Computed values

At the r2SCAN meta-GGA level, MoAuAl2 (space group No. 123) shows a main component V_zz of the EFG tensor at Au of 37.4 ×10²¹ V/m² and an Au-site field-gradient asymmetry parameter of 0.00. According to r2SCAN meta-GGA, Sr2Ir2In (space group No. 15) has a main component V_zz of the EFG tensor at Ir of -11.8 ×10²¹ V/m² and an Ir-site field-gradient asymmetry parameter of 0.55.